Calculated properties

Within r2SCAN ΔSCF, an In atom (with a share of the trapped electrons; neighbours O at 2.16, 2.21, 2.29 and 2.62 Å; nearest metal Zn at 3.09 Å; 3.19 Å from the defect) at an O vacancy holding one H (charge -1; as H on metal; the missing O was bonded to 1 In, 1 Ga and 1 Zn; nearest metals Ga at 1.7 Å, Zn at 1.9 Å, Zn at 2.9 Å, In at 3.2 Å and In at 3.6 Å) in low-density amorphous InGaZnO4 (5.24 g/cm³) (remark: not checked against measurements; a learned potential made the glass; it may ionize in a larger cell; metals trap two of the electrons, and in HSE06 such forms are almost never as stable as charge +1; without the cell's charged background, about 0.2 eV higher per unit of positive charge) is found to have a core-electron binding energy shift ΔCEBE of In 3d from the In mean in the defect-free film of -1.25 eV.
An In atom (with a share of the trapped electrons; neighbours O at 2.10, 2.14, 2.20 and 2.43 Å; nearest metal Zn at 2.76 Å; 3.35 Å from the defect) at an O vacancy holding one H (charge -1; as H on metal; the missing O was bonded to 1 In, 1 Ga and 2 Zn; nearest metals Zn at 1.9 Å, Zn at 1.9 Å, In at 2.5 Å, Ga at 2.9 Å and In at 3.4 Å) in amorphous In-Ga-Zn oxide (In:Ga:Zn = 1:1:2) was studied in r2SCAN ΔSCF (remark: not checked against measurements; a learned potential made the glass; it may ionize in a larger cell; metals trap two of the electrons, and in HSE06 such forms are almost never as stable as charge +1; includes a lasting rearrangement of the glass; without the cell's charged background, about 0.2 eV higher per unit of positive charge), where its core-electron binding energy shift ΔCEBE of In 3d from the In mean in the defect-free film equals -0.57 eV.
An In atom (bonded to 6 O at 2.08 to 2.42 Å; 3.3 Å from the defect's centre; 4.4 Å into the amorphous InGaZnO4 from the interface) at a Ga vacancy with added 2 H (charge -1; 2.0 Å into the amorphous InGaZnO4 from the interface) in a stack of amorphous InGaZnO4 with an amorphous Al2O3 overlayer was studied in HSE06 ΔSCF (remark: atoms' shifts narrowly missed their lab check; one small model of the interface; includes a wider rearrangement of the stack; a lower structure may be missing), where its core-level shift (CLS) of In 3d from its mean binding energy inside the pristine (defect-free) amorphous InGaZnO4 equals -0.15 eV.
An In atom (neighbours O at 2.03, 2.08, 2.12, 2.33 and 2.36 Å; nearest metal In at 3.28 Å) in amorphous In-Ga-Zn-O (In:Ga:Zn = 3:2:1) (sample 1, generated by quenching, no defect introduced) was studied in LAK ΔSCF on r2SCAN geometries (remark: not checked against measurements; a learned potential made the glass), where its core-electron binding energy shift ΔCEBE of In 3d from the In mean in the defect-free film equals 0.29 eV.
Within r2SCAN ΔSCF, an In atom (neighbours O at 2.08, 2.12, 2.13, 2.24 and 2.25 Å; nearest metal Ga at 3.19 Å; 2.34 Å from the defect) at an O vacancy (charge +2; the missing O was bonded to 2 In and 1 Ga; nearest metals In at 2.3 Å, In at 2.3 Å, Ga at 2.4 Å, Zn at 2.6 Å and Zn at 3.4 Å) in amorphous In-Ga-Zn oxide (In:Ga:Zn = 4:2:3) (remark: not checked against measurements; a learned potential made the glass; without the cell's charged background, about 0.2 eV higher per unit of positive charge) is found to have a core-electron binding energy shift ΔCEBE of In 3d from the In mean in the defect-free film of 0.63 eV.
An In atom (with a share of the trapped electrons; neighbours O at 2.16, 2.17, 2.20 and 2.25 Å; H at 2.32 Å; nearest metal In at 2.88 Å; 2.04 Å from the defect) at an O vacancy holding one H (charge -1; as H on metal; the missing O was bonded to 2 In, 1 Ga and 1 Zn; nearest metals Zn at 1.9 Å, In at 2.0 Å, In at 2.5 Å, Ga at 2.6 Å and Zn at 3.2 Å) in amorphous In-Ga-Zn-O (In:Ga:Zn = 2:1:2) was studied in r2SCAN ΔSCF (remark: not checked against measurements; a learned potential made the glass; metals trap two of the electrons, and in HSE06 such forms are almost never as stable as charge +1; without the cell's charged background, about 0.2 eV higher per unit of positive charge), where its core-electron binding energy shift ΔCEBE of In 3d from the In mean in the defect-free film equals -0.03 eV.
Within r2SCAN ΔSCF, an In atom (with a share of the trapped electrons; neighbours O at 2.14, 2.20, 2.26, 2.26 and 2.40 Å; nearest metal Zn at 2.85 Å; 2.25 Å from the defect) at an O vacancy (charge 0; the missing O was bonded to 2 In, 1 Ga and 1 Zn; nearest metals Zn at 1.4 Å, In at 2.3 Å, In at 2.4 Å, Ga at 2.4 Å and Zn at 3.5 Å) in amorphous In-Ga-Zn oxide (In:Ga:Zn = 2:1:1) (remark: not checked against measurements; a learned potential made the glass; it may ionize in a larger cell) is found to have a core-electron binding energy shift ΔCEBE of In 3d from the In mean in the defect-free film of -0.88 eV.
An In atom (with a share of the trapped electrons; neighbours O at 2.11, 2.13, 2.23, 2.31 and 2.38 Å; nearest metal Ga at 2.78 Å; 1.95 Å from the defect) at an O vacancy (charge 0; the missing O was bonded to 2 In and 1 Ga; nearest metals Ga at 1.6 Å, In at 2.0 Å, In at 2.6 Å, In at 2.9 Å and In at 3.7 Å) in amorphous In-Ga mixed oxide with a molar In-to-Ga ratio of 3:1 was studied in HSE06 ΔSCF on r2SCAN geometries (remark: not checked against measurements; a learned potential made the glass), where its core-electron binding energy shift ΔCEBE of In 3d from the In mean in the defect-free film equals -0.37 eV.
An In atom (neighbours O at 2.07, 2.15, 2.15, 2.27, 2.29 and 2.31 Å; nearest metal Zn at 3.17 Å) in amorphous In-Ga-Zn-O (In:Ga:Zn = 2:2:1) (sample 5, generated by quenching, no defect introduced) was studied in LAK ΔSCF on r2SCAN geometries (remark: not checked against measurements; a learned potential made the glass), where its core-electron binding energy shift ΔCEBE of In 3d from the In mean in the defect-free film equals -0.23 eV.
An In atom (with a share of the trapped electrons; neighbours O at 2.24, 2.31, 2.34, 2.36 and 2.47 Å; nearest metal Zn at 3.04 Å; 3.02 Å from the defect) at interstitial H (charge -1; as a hydroxyl; nearest metals In at 2.7 Å, In at 2.7 Å, In at 3.0 Å, In at 3.3 Å and In at 3.5 Å) in amorphous In-Ga-Zn-O (In:Ga:Zn = 3:1:1) was studied in HSE06 ΔSCF on r2SCAN geometries (remark: not checked against measurements; a learned potential made the glass; it may ionize in a larger cell; metals trap two of the electrons, and in HSE06 such forms are almost never as stable as charge +1; without the cell's charged background, about 0.2 eV higher per unit of positive charge), where its core-electron binding energy shift ΔCEBE of In 3d from the In mean in the defect-free film equals -1.24 eV.
Within r2SCAN ΔSCF, an In atom (neighbours O at 2.19, 2.21, 2.23, 2.28 and 2.30 Å; H at 1.87 Å; nearest metal Ga at 3.14 Å; 1.87 Å from the defect) at interstitial H (charge -1; as H on metal; nearest metals In at 1.9 Å, In at 1.9 Å, Ga at 2.7 Å, Ga at 2.8 Å and Ga at 3.3 Å) in amorphous In-Ga oxide (In:Ga = 1:2) (remark: not checked against measurements; a learned potential made the glass; usually not the lowest form at this charge; without the cell's charged background, about 0.2 eV higher per unit of positive charge) is found to have a core-electron binding energy shift ΔCEBE of In 3d from the In mean in the defect-free film of 0.29 eV.
Within r2SCAN ΔSCF, Au incorporated on the In sublattice in cubic In2O3 (charge +2, on the In site with 6 O at 2.18 Å, atom: In with 6 O at 2.11 to 2.29 Å, 3.4 Å from the defect) (remark: such values missed their lab check, which had only other elements) is found to have an In 3d XPS chemical shift vs. the equivalent site in the defect-free crystal of 0.73 eV, an In 3d core-level binding energy shift relative to the average over In sites in the perfect crystal of 0.74 eV, an initial-state component of the indium 3d XPS chemical shift, referenced to the same crystallographic site in the defect-free host of 0.78 eV and a ΔE_B(In 3d) due to final-state effects (vs. the same site in the pristine host) of -0.05 eV.
An In atom (bonded to 4 O at 2.01 to 2.18 Å; 2.4 Å from the defect's centre; 1.5 Å into the amorphous InGaZnO4 from the interface) at an O vacancy with added F (charge +1; 2.6 Å into the amorphous InGaZnO4 from the interface) in a stack of amorphous InGaZnO4 with an amorphous HfO2 overlayer was studied in r2SCAN ΔSCF on HSE06 geometries (remark: atoms' shifts narrowly missed their lab check; one small model of the interface; includes a wider rearrangement of the stack), where its core-level shift (CLS) of In 3d from its mean binding energy inside the pristine (defect-free) amorphous InGaZnO4 equals 0.21 eV.
Within HSE06 ΔSCF, an In atom (bonded to 6 O at 2.14 to 2.24 Å; 2.8 Å into the amorphous In3GaZn2O8 from the interface) in a stack of amorphous Al2O3 on amorphous In3GaZn2O8 (remark: atoms' shifts narrowly missed their lab check; one small model of the interface) is found to have an E_B − ⟨E_B⟩ for In 3d (average taken inside the amorphous In3GaZn2O8) of -0.18 eV.
Within PBEsol ΔSCF on HSE06 geometries, an In atom (bonded to 6 O at 2.09 to 2.31 Å; 2.2 Å into the amorphous InGaZnO4 from the interface) in a stack of amorphous SiO2 on amorphous InGaZnO4 (remark: atoms' shifts narrowly missed their lab check; one small model of the interface) is found to have an E_B − ⟨E_B⟩ for In 3d (average taken inside the amorphous InGaZnO4) of 0.38 eV, an initial-state In 3d core-level shift with respect to the average line position inside the a-InGaZnO4 of 0.28 eV and a core-hole screening contribution to the In 3d shift with respect to the average line in the interior of the amorphous InGaZnO4 of 0.10 eV.
Within r2SCAN ΔSCF, an In atom (neighbours O at 2.10, 2.12, 2.17, 2.18, 2.18 and 2.35 Å; nearest metal In at 3.03 Å) in amorphous In-Ga-Zn-O (In:Ga:Zn = 4:1:1) (sample 3, generated by quenching, no defect introduced) (remark: not checked against measurements; a learned potential made the glass) is found to have a core-electron binding energy shift ΔCEBE of In 3d from the In mean in the defect-free film of -0.11 eV.